formula  symmetry  theory  remark  energy relative to the I-4 order [meV/atom]
Al2GaInN4  P1  PET-OMat-S (machine-learned potential)  -  6.094
GaInCu2Se4  Ama2  PBE  -  32.82
zinc gallium sulfide (ZnGa2S4)  Aem2  PBE  -  13.57
In2CuAgSe4  Ama2  PBEsol+D3(BJ)  doubtful: it includes the strain energy of another functional's geometry  38.88
zinc selenogallate (ZnGa2Se4)  Fmm2  PBE+D3(BJ)  -  5.809
LiMnPO4  P-421m  r²SCAN0  not the ground state; doubtful: it includes the strain energy of another functional's geometry  37.70
In4PAsSb2  Fmm2  LDA  -  18.89
ZnGa2Te4  Ama2  HSE06+D3(BJ)  doubtful: it includes the strain energy of another functional's geometry  17.07